AlCuGeS4 [I-4] / r2SCAN / heat of formation -0.73 eV atom⁻¹
As4Ba3In2 [C2/c] / r2SCAN+rVV10 / average on-site force constant of Ba 57 N/m / average on-site force constant of In 113 N/m / average on-site force constant of As 95 N/m
TmAgSe2 [P212121] / r2SCAN (remark: signs depend on the cell's orientation) / piezoelectric coefficient d14 -0.2 pC/N / piezoelectric coefficient d25 -1.9 pC/N / piezoelectric coefficient d36 -6.0 pC/N
CuRhSnS4 [Imma], at 600 K / r2SCAN / lattice thermal conductivity along the a axis within a single 100 nm grain 2.4 W/(m K) / lattice thermal conductivity along the b axis within a single 100 nm grain 2.1 W/(m K) / phonon thermal conductivity in the c direction inside one 100 nm grain 2.1 W/(m K)
AuBaSbSr [F-43m] / r2SCAN+rVV10 and r2SCAN / k²_max (thickness-shear mode) 0.2 % / largest thin-film piezoelectric coefficient e31,f 0.12 C/m² / max. energy harvesting FoM 0.06 GPa
half-Heusler HfIrSb [F-43m] / r2SCAN + SOC / Seebeck coefficient S (undoped, DOS scattering, 600 K) -886 μV/K / Seebeck coefficient S (undoped, DOS scattering, 900 K) -575 μV/K
Mg2Ga2Se3S2 [P-3m1] / r2SCAN+rVV10 / atomic volume 22.0 Å^3/atom
La4O13Si3Sr [P6_3] / HSE06 / optical permittivity ε_opt 3.35 / refraction index 1.83 / birefringence 0.020 / optical reflectivity at photon energies below Eg 0.086 / electronic polarizability 31.0 Å³ per formula unit; vs observed: La4O13Si3Sr (P63/m): refractive index = 1.764 (single crystal, along c, Nd-doped laser crystal)
O14P4Rh2Sr [P-1] / r2SCAN / maximum polar LO phonon wavenumber 1232 1/cm
Rb4ThO4 [C2/m] / r2SCAN / rms vibrational amplitude of rubidium along a single axis at T = 0 K 0.050 Å / rms vibrational amplitude of thorium along a single axis at T = 0 K 0.031 Å / rms vibrational amplitude of oxygen along a single axis at T = 0 K 0.065 Å
BiCa2NbO6 [Cmc2_1] / r2SCAN / NLO coefficient d_powder 1.50 pm/V / maximum SHG coefficient d for parallel pump and harmonic polarizations 2.77 pm/V / nonlinear optical Miller delta δM 0.068 pm/V
indium oxide bromide [Pmmn] / r2SCAN+rVV10 / average on-site force constant of In 223 N/m / average on-site force constant of O 187 N/m / average on-site force constant of Br 75 N/m
CuInSTe [I2_12_12_1] / r2SCAN+rVV10 / Cu rms displacement from equilibrium along a, ⟨u_a²⟩^(1/2), at 298 K 0.136 Å / b-axis RMS displacement of Cu at 298 K 0.139 Å / root-mean-square displacement of copper along the c axis at 298 K 0.133 Å / In rms displacement from equilibrium along a, ⟨u_a²⟩^(1/2), at 298 K 0.117 Å / b-axis RMS displacement of In at 298 K 0.112 Å / root-mean-square displacement of indium along the c axis at 298 K 0.114 Å
Hf3PN6 [Cmc21], holes / HSE06 + SOC / Seebeck coefficient S at T = 600 K and doping concentration 1e+18 cm⁻³ 6 μV/K / Seebeck coefficient S at T = 600 K and doping concentration 1e+19 cm⁻³ 6 μV/K / Seebeck coefficient S at T = 600 K and doping concentration 1e+20 cm⁻³ 5 μV/K / Seebeck coefficient S at T = 600 K and doping concentration 1e+21 cm⁻³ -2 μV/K
Al2InSb3 [Cc], In(3d) photoemission peak, reference: indium, in space group 139 / r2SCAN / core-electron binding energy (CEBE) measured from the VB top 444.01 eV / core-electron binding energy shift (ΔCEBE) 0.11 eV / core-level shift in the initial-state approximation -0.34 eV / screening correction to the initial-state core-level shift 0.44 eV
BaGa2Se2Te2 [Cccm] / r2SCAN+rVV10 / average on-site force constant of Ba 57 N/m / average on-site force constant of Ga 141 N/m / average on-site force constant of Te 103 N/m / average on-site force constant of Se 103 N/m
In2S6Zn3 [P3m1], n-type carriers / r2SCAN + SOC (remark: The undoped crystal's own electrons and holes change the coefficient by 10 μV/K or more up to 10¹⁸ per cm³ at 600 K and up to 10¹⁹ at 900 K, and the second set's often at heavier doping and lower temperature too. Those values hang on the gap, and on giving electrons and holes the same relaxation time. r2SCAN usually makes a gap too narrow. HSE06 gives these bands a gap of 0.74 eV) / Seebeck coefficient S at T = 600 K and doping concentration 1e+18 cm⁻³ -228 μV/K / Seebeck coefficient S at T = 600 K and doping concentration 1e+19 cm⁻³ -191 μV/K / Seebeck coefficient S at T = 600 K and doping concentration 1e+20 cm⁻³ -72 μV/K
MgO8Ti4 [P1] / r2SCAN+U and HSE06 / maximum polar LO phonon wavenumber 846 1/cm
Ba2In2O6Sr [I4/mmm] / r2SCAN / phonon free energy Fph(50 K) 45 meV atom⁻¹ / phonon free energy Fph(100 K) 42 meV atom⁻¹ / phonon free energy Fph(200 K) 26 meV atom⁻¹ / phonon free energy Fph(298 K) 1 meV atom⁻¹ / phonon free energy Fph(600 K) -116 meV atom⁻¹ / phonon free energy Fph(1000 K) -328 meV atom⁻¹
BaLaMnSe4 [Cmcm] / r2SCAN+rVV10 (remark: has imaginary modes; may be too low, without LO-TO splitting) / frequency of the highest phonon mode 290 1/cm
YBi2Cu2O4Se2 [I4/mmm] / r2SCAN+rVV10 / Bi–O nearest-neighbor distance 2.22 Å / Y–O nearest-neighbor distance 2.37 Å / Cu–Se nearest-neighbor distance 2.44 Å
O12PtSr4Ti3 [P4/m], n-type carriers / r2SCAN + SOC / Seebeck coefficient S at T = 600 K and doping concentration 1e+18 cm⁻³ -552 μV/K / Seebeck coefficient S at T = 600 K and doping concentration 1e+19 cm⁻³ -354 μV/K / Seebeck coefficient S at T = 600 K and doping concentration 1e+20 cm⁻³ -163 μV/K / Seebeck coefficient S at T = 600 K and doping concentration 1e+21 cm⁻³ -77 μV/K
AlAs2In [R3m] / r2SCAN and r2SCAN+rVV10 (remark: signs depend on the cell's orientation) / r33 -2.64 pm/V / r22 1.34 pm/V / r51 0.64 pm/V / r13 0.42 pm/V
LiS3SbSr [P2_1/c] / r2SCAN / phonon free energy Fph(50 K) 33 meV atom⁻¹ / phonon free energy Fph(100 K) 29 meV atom⁻¹ / phonon free energy Fph(200 K) 10 meV atom⁻¹ / phonon free energy Fph(298 K) -19 meV atom⁻¹ / phonon free energy Fph(600 K) -152 meV atom⁻¹ / phonon free energy Fph(1000 K) -386 meV atom⁻¹
gallium(III) arsenate [C222_1], positive charge carriers (holes) / HSE06 + SOC (remark: The holes are so heavy that they may hop rather than move in bands, which the calculation assumes) / maximum S²σ/τ at 300 K 13 ×10¹⁰ W/(m K² s) / maximum S²σ/τ at 600 K 15 ×10¹⁰ W/(m K² s) / maximum S²σ/τ at 900 K 15 ×10¹⁰ W/(m K² s)
CaO8V2Zr [I-4m2] / r2SCAN / Fröhlich coupling constant α for electrons 2.36 / Eb (electron polaron) 168 meV / polaron effective mass m*p (electron) 1.6 mₑ / Fröhlich coupling constant α for holes 5.03 / h⁺ polaron binding energy 374 meV / hole effective mass including the polaron correction 19 mₑ
Lu2SiO5 [P21/c], at 600 K / r2SCAN / frequency ω at which the normalized cumulative κL of 100 nm grains reaches 50% 58 1/cm / frequency ω at which the normalized cumulative κL of 100 nm grains reaches 90% 362 1/cm
Y2Cu2O2TeSe [P4mm] / r2SCAN (remark: signs depend on the cell's orientation) / piezoelectric coefficient d15 6.9 pC/N / piezoelectric coefficient d31 -0.4 pC/N / piezoelectric coefficient d33 2.2 pC/N
AlLa3MnS7 [P6_3] / r2SCAN / frequency of the highest phonon mode 493 1/cm / highest zone-centre LO frequency 491 1/cm / average phonon frequency ⟨ω⟩ 198 1/cm / Debye temperature from the first moment of the phonon density of states 379 K / maximum phonon gap width Δω_max 65 1/cm / zero-point energy correction 36.8 meV atom⁻¹
Bi2Fe2O7 [Fd-3m] / r2SCAN+U / atomic volume 12.2 Å^3/atom
MoO6Sc2V [R3] / r2SCAN+U / root-mean-square displacement of scandium along the c axis at 298 K 0.067 Å / square root of the mean-square displacement (MSD) of Sc along an axis normal to c at 298 K 0.064 Å / root-mean-square displacement of vanadium along the c axis at 298 K 0.062 Å / square root of the mean-square displacement (MSD) of V along an axis normal to c at 298 K 0.058 Å / root-mean-square displacement of molybdenum along the c axis at 298 K 0.058 Å / square root of the mean-square displacement (MSD) of Mo along an axis normal to c at 298 K 0.055 Å
BNNb2 [Cmcm] / r2SCAN / pressure derivative of the highest mode frequency 3.4 cm-1/GPa / Gruneisen parameter of the highest phonon mode 1.41 / lowest mode Grüneisen parameter γi, excluding modes below 50 cm-1 1.0 / B 298 GPa